crystal; system; method; remark; result
monoclinic HfO2(-111) with hydroxyl coverages of 2.3 OH/nm² (terminal) and 2.3 OH/nm² (bridging); "reaction O-Zr(NMe2)3* + H2O → O-Zr(NMe2)2(OH)* + HNMe2 (co-reactant's ligand exchange; following O-H* + Zr(NMe2)4 → O-Zr(NMe2)3* + HNMe2; the grafted Zr is bonded to two O of the surface), 1.31 nm² cell"; ωB97M-V//r2SCAN+rVV10; "r2SCAN+rVV10 missed its lab check on barriers; the barrier may be largely the molecule's release from another site"; "ΔE‡ (from the adsorbed state) 1.47 eV; ETS relative to separated reactants 0.13 eV; reverse activation energy from the adsorbed products 1.37 eV"
amorphous GaZnO_x (Ga/Zn = 5/1); O atom (bonded to 2 Ga and 2 Zn at 1.96 to 2.07 Å), defect-free, quenched sample 4; DFT (r2SCAN); "such values missed their lab check; a learned potential made the glass; the sign means little, as η is near 1"; "¹⁷O quadrupolar coupling constant C_Q -1.92 MHz; quadrupolar asymmetry parameter ηQ 0.96"
amorphous InGaZnO_x (In/Ga/Zn molar ratio 5/1/3); "O atom (bonded to 3 In and 1 Zn; to 4 In without the defect; 2.41 Å from the defect) at an O vacancy (charge +2; the missing O was bonded to 3 In and 1 Zn; nearest metals Zn at 2.2 Å, In at 2.4 Å, In at 2.5 Å, In at 2.6 Å and In at 3.0 Å)"; DFT (r2SCAN); "not checked against measurements; a learned potential made the glass; without the cell's charged background, about 0.2 eV higher per unit of positive charge; with the core hole its sign may differ"; "O 1s XPS binding energy shift (initial-state approximation) referenced to the mean of all O sites in the defect-free film 0.20 eV; defect-induced initial-state shift in the O 1s binding energy of the same atom 0.18 eV"
4H-CSi; (Ti(Si)–F(i)) defect complex, 4H polytype, charge 0, spin 1/2, on the quasi-cubic site of Si, about Cs symmetry, nucleus: Ti with 1 F at 1.87 Å, 4 C at 1.99 to 2.20 Å and 3 Si at 2.53 to 2.58 Å, part of the defect and with the most spin; r2SCAN on HSE06 geometries; "transition-metal guests' couplings missed their lab check; this charge is never the stable one; much of the isotropic part may be the PAW potential's error; the orbital term is left out, and may be large; in a test radical the isotropic part was over 25% off the all-electron value"; ⁴⁷Ti isotropic hyperfine coupling constant 14.9 MHz